{"compound": "MoO2F2 adsorbed on Mo(110) precovered with 10.7 CO per nm²", "system": "1.12 nm² cell", "method": "optB88-vdW//rev-vdW-DF2", "remark": "the same calculation in rev-vdW-DF2 missed its lab check on clean surfaces; it may split as it lands", "shift in adsorption energy vs. the clean surface (positive if weaker) [eV]": 1.87}